Simulation summary

formula	space group	theory	remark	result
Zr3Pt5	P4/mmm	r²SCAN	-	absorption of a small sphere in water (400 to 700 nm) 9.0 μm²/μm³; absorption of a small sphere in water (700 to 1350 nm) 7.9 μm²/μm³
Nb2VSi6	C222	r²SCAN	-	nearest neighbours (Si–Si) 2.50 Å; nearest neighbours (V–Si) 2.52 Å; nearest neighbours (Nb–Si) 2.58 Å
TlHfSe2F	P21/m	r²SCAN+rVV10	-	field gradient Vzz (Tl) -5.54 ×10²¹ V/m²; field gradient's asymmetry (Tl) 0.83; field gradient Vzz (Hf) -14.6 ×10²¹ V/m²; field gradient's asymmetry (Hf) 0.14; quadrupole coupling size (Hf) 1192 MHz; highest NQR line (Hf) 255 MHz
TbCo2In	Pmma	r²SCAN	4f levels left out	computed band gap 0.00 eV
La7SiBi2N2	I4/mmm	r²SCAN+rVV10	-	formation energy -1.14 eV/atom
K3InSb2	Ibam	r²SCAN with spin–orbit coupling	-	valence spin splitting 0.00 meV; valence spin splitting coefficient α 0.00 eV Å; conduction spin splitting 0.00 meV; conduction spin splitting coefficient α 0.00 eV Å
C12H14MgN4O10	P-1	HSE06	-	computed band gap 4.69 eV
LaMgAuZn2	Imm2	r²SCAN	-	nearest neighbours (Zn–Zn) 2.64 Å; nearest neighbours (Au–Zn) 2.65 Å; nearest neighbours (Mg–Zn) 2.71 Å; nearest neighbours (La–Au) 3.23 Å
RaAl2Sn2	I4/mmm	r²SCAN	-	states at Fermi level with spin-orbit coupling 0.29 per eV per atom
Ba3GaSn2O9	P-3m1	r²SCAN	-	electrons per atom (filled shells, Ba 5p) 5.9; band centre from the Fermi level (filled shells, Ba 5p) -10.06 eV; electrons per atom (filled shells, Ga 4s) 0.5; band centre from the Fermi level (filled shells, Ga 4s) -5.91 eV; electrons per atom (filled shells, Ga 4p) 0.8; band centre from the Fermi level (filled shells, Ga 4p) -3.50 eV
RbLaPtO3	C2/m	r²SCAN	-	electron density of states mass 2.1 m_e; effective density of conduction states at 300 K 7.8e+19 per cm³; distance to the next conduction band 0.12 eV; hole mass 2.6 m_e; hole density of states mass 7.1 m_e; effective density of valence states at 300 K 4.7e+20 per cm³
Mo2NiP3	C2/m	r²SCAN	-	elastic constant (C44) 103 GPa; elastic constant (C55) 98.0 GPa; elastic constant (C66) 150 GPa; elastic constant (C15) 40.9 GPa; elastic constant (C25) 2.5 GPa; elastic constant (C35) -29.6 GPa
CsLuGeS3	P21/m	r²SCAN+rVV10	-	mean electron effective mass 0.53 m_e
ThSe2	Pnma	r²SCAN+rVV10	-	elastic constant (C11) 140 GPa; elastic constant (C12) 66.3 GPa; elastic constant (C13) 60.3 GPa; elastic constant (C22) 112 GPa; elastic constant (C23) 70.0 GPa; elastic constant (C33) 146 GPa
Sc2FeAl	P4/mmm	r²SCAN	-	net magnetic moment 0.00 μB/atom
LiCoCl3	P21/m	HSE06	-	computed least direct gap 4.55 eV
CaTiWO6	P-31c	r²SCAN	-	quadrupole coupling size (O) 0.491 MHz; highest NQR line (O) 0.132 MHz
Zr10CuSn7	P-31m	r²SCAN	-	plasma frequency 2.41 eV; rms Fermi velocity 2.93 ×10⁵ m/s; resistivity times mean free path 26.7 ×10⁻¹⁶ Ω m²; lowest plasma frequency 1.79 eV; highest plasma frequency 3.32 eV; resistivity times mean free path along best axis 15.5 ×10⁻¹⁶ Ω m²
LaNi2ZnAl4	Immm	r²SCAN	-	absorption of a small sphere in water (400 to 700 nm) 15 μm²/μm³; absorption of a small sphere in water (700 to 1350 nm) 6.1 μm²/μm³
NaLi2TlI4	I-42m	r²SCAN+rVV10	-	formation energy -1.13 eV/atom
Bi2In3S7	Cmc21	r²SCAN+rVV10	-	shear modulus 16.0 GPa; Young's modulus 44.1 GPa; Poisson ratio 0.38; density 5.57 g/cm³; hydrostatic bulk modulus 59.1 GPa; universal anisotropy index 0.35
SrAu2GaAl	P4/nmm	r²SCAN	-	interband ε2 (0.5 eV) 84; interband ε2 (0.75 eV) 45; interband ε2 (1 eV) 32; interband ε2 (1.25 eV) 22; interband ε2 (1.5 eV) 19; interband ε2 (2 eV) 17
K2PuAl2Sb4	C2/m	r²SCAN+rVV10	-	mean Bader basin volume (K) 22.8 Å³; mean Bader basin volume (Pu) 23.0 Å³; mean Bader basin volume (Al) 10.9 Å³; mean Bader basin volume (Sb) 48.4 Å³
CaMn4In8	I4/mmm	r²SCAN	-	mean Bader basin volume (Ca) 15.5 Å³; mean Bader basin volume (Mn) 15.9 Å³; mean Bader basin volume (In) 25.2 Å³
Sr2NiAs2	C2/m	r²SCAN	-	shear modulus 34.4 GPa; Young's modulus 85.8 GPa; Poisson ratio 0.25; density 5.21 g/cm³; hydrostatic bulk modulus 56.4 GPa; universal anisotropy index 0.23
Ba3Al2Sn3	Cmcm	r²SCAN	-	mean Bader basin volume (Ba) 31.1 Å³; mean Bader basin volume (Al) 20.3 Å³; mean Bader basin volume (Sn) 43.7 Å³
C19H20Ru	P-1	r²SCAN+rVV10 shifted to the HSE06 gap	-	refractive index at 589 nm (at 17° from c) 1.92; refractive index at 589 nm (at 24° from a) 1.94; refractive index at 589 nm (at 38° from b) 2.12
Sr5Ir2Ga5	C2/m	r²SCAN	-	volume 27.6 Å³/atom
In2SnMoO8	Cmmm	r²SCAN	-	mean Bader charge (In) 2.04 e; mean Bader charge (Sn) 2.59 e; mean Bader charge (Mo) 2.93 e; mean Bader charge (O) -1.20 e
Sr2Cu4Zn5	C2/m	r²SCAN	-	colour CIELAB (L*) 89; colour CIELAB (a*) -2; colour CIELAB (b*) 9; colour CIELAB (C*) 9
AgSbOS	P21	r²SCAN	-	volume 21.6 Å³/atom
Na2Sc2TiS6	C2/m	HSE06	-	computed least direct gap 2.21 eV; computed band gap with spin-orbit coupling 1.86 eV